Computed values

Li₂CoCrO₄ in C2/m | GGA-PBEsol | magnetic moment: 0.00 μB per atom
Sr₃Fe₂CuO₈ in Pmmm | GGA-PBEsol | magnetic moment: 0.52 μB per atom
Co₃Cu₃Sn₂ in Pmmm | TM | magnetic moment: 0.37 μB per atom
La2CoPt3Ge4 in P-4m2, spins alternating (100) planes | GGA-PBEsol | magnetic moment: 0.00 μB per atom
Gd4BiSbN4 in P4/mmm, on the lattice of Gd4BiSbO4 | r²SCAN | magnetic moment: 2.47 μB per atom
CeAu2In in Fm-3m | GGA-PBEsol | magnetic moment: 0.12 μB per atom
C₁₂H₁₂Br₂Cl₂CuN₂ in P-1, (001) plane strained biaxially by +3%, remaining dimensions unchanged | rVV10 | magnetic moment: 0.03 μB per atom
TiFe₅ in F-43m | HSEsol (remark: doubtful) | magnetic moment: 2.03 μB per atom
RuCo₄NiAl₂ in R-3m | BEEF-vdW | magnetic moment: 0.89 μB per atom
TiVO3 in R3c | r²SCAN (remark: not the ground state) | magnetic moment: 0.60 μB per atom
Y₂FeC in Immm, -1% equibiaxial strain in (001) | PBEsol+SOC | magnetic moment: 0.18 μB per atom
Ca₂IrGaO₆ in C2/m | r2SCAN+rVV10 | magnetic moment: 0.20 μB per atom
NiZn in Pm-3m, on the lattice of NiNb | r²SCAN | magnetic moment: 0.12 μB per atom
NpRh₂Ge₂ in I4/mmm, +1.5% strain applied along the [001] axis | BEEF-vdW (remark: doubtful: the cell isn't fully relaxed) | magnetic moment: 0.90 μB per atom
TiNbCo₃Al₃ in Pmm2, constrained to the TiNbRu₃Al₃ lattice | BLYP | magnetic moment: 0.29 μB per atom
V₂GeO₆ in C2/m, ferromagnetic configuration | WC | magnetic moment: 0.22 μB per atom
monoclinic NiWO₄ | MS0 (remark: not the ground state) | magnetic moment: 0.33 μB per atom
K₃FeO₄ in I4/mmm | SCAN+rVV10 | magnetic moment: 0.62 μB per atom
FeI₃ in P-31m | PBEsol+SOC | magnetic moment: 1.13 μB per atom
W₂Co₂Ni₃ in Cmmm, 120° magnetic spiral | r²SCAN | magnetic moment: 0.00 μB per atom
NiGaPb₂O₆ in R3 | GGA-PBEsol | magnetic moment: 0.20 μB per atom
CrNi3Te4 in R3m, spins 120° spiral | AM05 | magnetic moment: 0.00 μB per atom
MgCdCo2O4 in Cmmm | vdW-DF-cx | magnetic moment: 0.71 μB per atom
BaCuMnS₃ in P2₁/m | HSE | magnetic moment: 0.67 μB per atom